Computed values

glassy (Bi<sub>2</sub>O<sub>3</sub>)<sub>0.411</sub>(TiO<sub>2</sub>)<sub>0.45</sub>(La<sub>2</sub>O<sub>3</sub>)<sub>0.14</sub> / r2SCAN meta-GGA (remark: a learned potential made the glass) / ε(0) 27.445
o-hafnium dioxide in Pca2<sub>1</sub>, bismuth atom occupying a hafnium lattice site (BiHf) / r²SCAN with HSE06 band edges (remark: further charges may be stable) / transition level ε(-/+) measured from the VBM 2.05 eV / transition level ε(-/+) measured down from the CBM 4.03 eV
GaAlSbAs in R3m / HSE06 + spin-orbit coupling / ratio of a-axis electrical conductivity to relaxation time at 300 K without doping 0.33 ×10¹⁸ per Ω m s / ratio of a-axis electrical conductivity to relaxation time at 600 K without doping 1.1 ×10¹⁸ per Ω m s / ratio of a-axis electrical conductivity to relaxation time at 900 K without doping 2.2 ×10¹⁸ per Ω m s / undoped electrical conductivity over relaxation time along the c axis at 300 K 0.18 ×10¹⁸ per Ω m s / undoped electrical conductivity over relaxation time along the c axis at 600 K 0.60 ×10¹⁸ per Ω m s / undoped electrical conductivity over relaxation time along the c axis at 900 K 1.2 ×10¹⁸ per Ω m s
antiperovskite Sm<sub>3</sub>AlC / HSE06 hybrid DFT / Seebeck coefficient at zero doping and 300 K with 1/τ(E) ∝ DOS(E) 13 μV K⁻¹ / Seebeck coefficient at zero doping and 600 K with 1/τ(E) ∝ DOS(E) -18 μV K⁻¹ / Seebeck coefficient at zero doping and 900 K with 1/τ(E) ∝ DOS(E) -40 μV K⁻¹
Ta<sub>2</sub>Ni<sub>9</sub>Au in P4/mmm / r2SCAN meta-GGA / magnitude of e²qQ/h at the Au site 25.0 MHz / highest-frequency Au NQR line 12.5 MHz
Ba3ScTe5 in P63/mcm / HSE06 + spin-orbit coupling / Seebeck coefficient at zero doping and 600 K with 1/τ(E) ∝ DOS(E) 28 μV K⁻¹ / Seebeck coefficient at zero doping and 900 K with 1/τ(E) ∝ DOS(E) 36 μV K⁻¹
diamond cubic elemental silicon in Fd-3m, substitutional strontium (SrSi) / DD-RSH-CAM / transition level ε(0/+) measured from the VBM 0.42 eV / transition level ε(0/+) measured down from the CBM 0.67 eV / transition level ε(-/0) measured from the VBM 0.63 eV / transition level ε(-/0) measured down from the CBM 0.45 eV; vs experimental value: Si (Fd-3m): defect level below the conduction band 0.62 eV (for Sr, donor), defect level below the conduction band 0.28 eV (for Sr, donor)
PbS(111) [Fm-3m] covered by Cu<sub>2</sub>HgSiS<sub>4</sub>(010) [Pmn2<sub>1</sub>] / r²SCAN+rVV10 with HSE06 band edges (remark: this method missed its lab check) / CBO (Cu<sub>2</sub>HgSiS<sub>4</sub> relative to PbS) -0.26 eV
monoclinic gallia, tungsten atom occupying a gallium lattice site (WGa), 4i, frac. coords. 0.34 0 0.19, growth conditions minimizing the defect's E<sub>form</sub> / r²SCAN with HSE06 band edges / midgap formation energy -0.71 eV
LaPt<sub>4</sub>In<sub>6</sub> in I-42m / r2SCAN meta-GGA / main component V<sub>zz</sub> of the EFG tensor at Pt 9.05 ×10²¹ V/m² / electric field gradient asymmetry η at the platinum nucleus 0.95
In<sub>7</sub>Ga<sub>3</sub> in P-1 / r2SCAN meta-GGA / E<sub>hull</sub> 51 meV/atom
Y<sub>2</sub>Pd<sub>5</sub>Au in Pbam / r2SCAN meta-GGA / main component V<sub>zz</sub> of the EFG tensor at Au -18.0 ×10²¹ V/m² / electric field gradient asymmetry η at the gold nucleus 0.12 / magnitude of e²qQ/h at the Au site 238 MHz / highest-frequency Au NQR line 119 MHz
In3AlSb4 in I-42m, Mn on In's site, site 4d at 0 0.5 0.25, in the growth that favours it most / r²SCAN+rVV10 with HSE06 band edges (remark: further charges may be stable) / midgap formation energy 0.70 eV
delafossite copper scandium oxide in R-3m, magnesium atom occupying a scandium lattice site (MgSc), at the allowed chemical potentials that minimize its formation energy / r²SCAN with HSE06 band edges (remark: further charges may be stable) / midgap formation energy -0.63 eV
1L-Bi<sub>2</sub>Te<sub>2</sub>S/1L-GeH / r²SCAN+rVV10 with HSE06 band edges (remark: unreliable, as it has next to no gap) / CBO (Bi<sub>2</sub>Te<sub>2</sub>S relative to GeH) -1.839 eV
Y<sub>2</sub>Co<sub>2</sub>B<sub>2</sub>CN in P4mm / r2SCAN meta-GGA / Néel transition temperature 248 K / maximum magnon velocity 59 km/s
BaLaAuSe<sub>2</sub>S in Cmcm / r²SCAN+rVV10 / main component V<sub>zz</sub> of the EFG tensor at Au -7.49 ×10²¹ V/m² / electric field gradient asymmetry η at the gold nucleus 0.59 / magnitude of e²qQ/h at the Au site 99.1 MHz / highest-frequency Au NQR line 52.3 MHz
FrNpSe<sub>2</sub> in P6<sub>3</sub>/mmc / r²SCAN+rVV10 shifted to the HSE06 gap / direct-transition absorption onset at α = 10 × 10⁴ cm⁻¹ 2.09 eV
TiMnP in Pnma / r2SCAN meta-GGA / Curie temperature T<sub>C</sub> 601 K / mean-field critical temperature 819 K / Curie-Weiss temperature θ<sub>CW</sub> 819 K / spin wave stiffness D 487 meV Å² / exchange constant A 10 pJ/m
lanthanum ammonium sulfate (NH<sub>4</sub>La(SO<sub>4</sub>)<sub>2</sub>) in P2<sub>1</sub>/m, electrons in the conduction band / HSE06 + spin-orbit coupling / peak relaxation-time-normalized power factor at 300 K 6.6 ×10¹⁰ W/(m K² s) / peak relaxation-time-normalized power factor at 600 K 9.1 ×10¹⁰ W/(m K² s) / peak relaxation-time-normalized power factor at 900 K 8.7 ×10¹⁰ W/(m K² s)
amorphous Al1O0.33N0.78 on InAs / r2SCAN meta-GGA (remark: a learned potential made the glass; this method failed its lab check) / insulator density 3.034 g/cm3 / insulator's high-frequency relative permittivity ε<sub>∞</sub> 3.930
Ce<sub>2</sub>SnAt<sub>2</sub> in R-3m / r²SCAN+rVV10 shifted to the HSE06 gap / Δn at 589 nm 0.890 / direct-transition absorption onset at α = 1 × 10⁴ cm⁻¹ 0.58 eV
VFe<sub>2</sub> in I4/mmm / r²SCAN + spin-orbit coupling / local orbital moment on Fe for spin quantisation along the c axis 0.048 Bohr magnetons / orbital magnetic moment of iron with spins along the a axis 0.050 Bohr magnetons
CsRb<sub>2</sub>AuO<sub>2</sub> in Pnma, 197Au Mössbauer spectroscopy / r²SCAN+rVV10 / Au quadrupole splitting -6.19 mm/s / main component V<sub>zz</sub> of the EFG tensor at Au -58.4 ×10²¹ V/m² / electric field gradient asymmetry η at the gold nucleus 0.00